Calculated properties

Y3Mg3IrCuAu (space group P-6) by r²SCAN → bandwidth of hyperbolic dispersion 0.00 eV, absorptive part ε2 of the interband dielectric function averaged from 800 to 2500 nm 40
Ba2AgAu6Ga (space group R-3m) by r²SCAN → calculated band gap with SOC 0.00 eV
Zr2Rh3Al (space group P63/mmc) by r²SCAN → interband part of Im ε(ω) at a photon energy of 0.5 eV 83, interband part of Im ε(ω) at a photon energy of 0.75 eV 51, interband part of Im ε(ω) at a photon energy of 1 eV 33, interband part of Im ε(ω) at a photon energy of 1.25 eV 41, interband part of Im ε(ω) at a photon energy of 1.5 eV 43, interband part of Im ε(ω) at a photon energy of 2 eV 30
Na2Ca2US6 (space group C2/m) by r2SCAN+rVV10 → electron occupation of the 6d subshell per uranium atom 2.9, electron occupation of the 5f subshell per uranium atom 2.8, DOS-weighted average of E − E_VBM over occupied U 5f states -0.96 eV, electron occupation of the 3p subshell per sulfur atom 4.8, DOS-weighted average of E − E_VBM over occupied S 3p states -1.38 eV
Cs3La2DySe6 (space group C2/m) by r2SCAN+rVV10 → conduction-band effective mass along b 0.51 mₑ, effective mass of electrons at an angle of 6° to the crystallographic a axis 0.52 mₑ, electron effective mass at 6° from the normal to the ab plane 0.60 mₑ
C32H22CuF2N6S4 (space group C2/m) by r2SCAN+rVV10 shifted to the HSE06 gap → long-wavelength refractive index 1.86, high-frequency relative permittivity 3.47, real refractive index (589 nm) 1.97, double refraction at long wavelengths 0.363, birefringence at a wavelength of 589 nm 0.497, direct optical absorption onset E_onset at 1 μm⁻¹ 2.60 eV
SrB6 (space group Pm-3m) by r²SCAN → 450 nm reflectance 33 %, 550 nm reflectance 32 %, 633 nm reflectance 28 %, 650 nm reflectance 28 %
CaYAu5Ga2 (space group P4/mmm) by r²SCAN → electric field gradient Vzz at Ca 1.37 ×10²¹ V/m², quadrupole asymmetry parameter for calcium 0.00, unsigned quadrupole coupling constant (QCC) of Ca 1.35 MHz, highest pure quadrupole resonance frequency of calcium 0.289 MHz, electric field gradient Vzz at Y -1.70 ×10²¹ V/m², quadrupole asymmetry parameter for yttrium 0.00
SrLaCuGaO5 (space group Cm) by r2SCAN+U → unsigned quadrupole coupling constant (QCC) of La 55.2 MHz, highest pure quadrupole resonance frequency of lanthanum 11.7 MHz, electric field gradient Vzz at Cu -10.7 ×10²¹ V/m², quadrupole asymmetry parameter for copper 0.12, unsigned quadrupole coupling constant (QCC) of Cu 57.0 MHz, highest pure quadrupole resonance frequency of copper 28.6 MHz
Y5PdTe4 (space group I4/m) by r2SCAN+rVV10 → μ0M 0.024 T, spin polarization at the Fermi level -40 %
RhPt2Ag (space group P4/mmm) by r²SCAN → abs(m_spin) on Rh (SOC) 0.96 μB, abs(m_spin) on Pt (SOC) 0.29 μB, total spin magnetic moment with spin-orbit coupling 1.51 μB per formula unit
TlBaMoF6 (space group P-31c) by r2SCAN+U → E_form -3.04 eV/atom
Zr6ON (space group R32) by r²SCAN → C11 222 GPa, C12 108 GPa, C13 91.4 GPa, C33 229 GPa, C44 76.2 GPa, C14 -11.5 GPa
PtAu2Al6 (space group Immm) by r²SCAN → interband part of Im ε(ω) at a photon energy of 0.5 eV 37, interband part of Im ε(ω) at a photon energy of 0.75 eV 31, interband part of Im ε(ω) at a photon energy of 1 eV 12, interband part of Im ε(ω) at a photon energy of 1.25 eV 5.9, interband part of Im ε(ω) at a photon energy of 1.5 eV 3.7, interband part of Im ε(ω) at a photon energy of 2 eV 1.9
V4Ru5Zn (space group P4/mmm) by r²SCAN → density of electronic states at εF 0.73 per eV per atom
NaMoTeO6 (space group P-31c) by r²SCAN → E_hull 113 meV/atom, cohesive energy of the solid 4.51 eV/atom, mass per unit volume 4.66 g/cc, heat of formation with spin-orbit effects included -1.616 eV/atom
Rb3TaTeSe3 (space group R3m) by r2SCAN+rVV10 → hole effective mass in the ab plane 2.2 mₑ, hole mass parallel to the c-axis 2.1 mₑ
CeCr2Si2C (space group P4/mmm) by r²SCAN → volume dependence of the magnetic moment, ∂ln m/∂ln V 3.04, B 138 GPa
BaRhZn (space group P-6m2) by r²SCAN → absorptive part ε2 of the interband dielectric function averaged from 800 to 2500 nm 15
CuF2·2H2O (space group C2/m) by r2SCAN+rVV10 → band gap pressure coefficient -52.3 meV/GPa, calculated dE_g/d ln V 1.73 eV, calculated direct-gap volume deformation potential aV 1.11 eV, volume dependence of the magnetic moment, ∂ln m/∂ln V 0.07, B 33.1 GPa
Sr3MgGeN4 (space group Pnna) by r²SCAN → density of states effective mass for electrons 0.31 mₑ, conduction-band effective DOS at 300 K 4.3e+18 cm^-3, energy offset of the second conduction band from the first 0.93 eV, hole mass 2.2 mₑ, hole density-of-states effective mass 2.1 mₑ, effective density of states at the valence band edge at 300 K 7.4e+19 cm^-3
CsSbP2S7 (space group C2) by HSE06 → calculated lowest direct bandgap 2.93 eV, calculated band gap with SOC 2.70 eV, calculated smallest same-k valence-to-conduction gap with SOC 2.82 eV
CsCuF4 (space group I4/mcm) by r²SCAN → energy separation between the two highest valence bands 0.00 eV
LiLaF4 (space group I41/a) by r²SCAN → minimum lithium–fluorine bond distance d_min 1.89 Å, minimum lanthanum–fluorine bond distance d_min 2.40 Å
Li2EuSiO4 (space group P3121) by r²SCAN → μ0M 0.91 T
TlPuSe4 (space group P4/nbm) by r2SCAN+rVV10 → me* (∥ ab) 1.0 mₑ
Sc3Te2Se2 (space group C2/m) by r2SCAN+rVV10 → minimum scandium–selenium bond distance d_min 2.65 Å, minimum scandium–tellurium bond distance d_min 2.92 Å
Ta4ZnGa (space group P4/mcc) by r²SCAN → electron occupation of the 4p subshell per gallium atom 2.6, occupied Ga 4p band center relative to the Fermi level -3.44 eV
Ag5V12O32 (space group Cm) by HSE06 → calculated band gap Eg 0.00 eV
Sc3AlC4 (space group Immm) by r²SCAN → C11 294 GPa, C12 78.6 GPa, C13 83.8 GPa, C22 460 GPa, C23 52.5 GPa, C33 383 GPa
Ba8Pd2Pt3 (space group C2/m) by r²SCAN → worst-axis ρ0λ 76.3 ×10⁻¹⁶ Ω m²
NaAg3O2 (space group Ibam) by r²SCAN → G 15.7 GPa, tensile modulus 43.8 GPa, Poisson's ratio (μ) 0.39, mass per unit volume 6.61 g/cc, B 67.8 GPa, universal anisotropy index A^U 0.55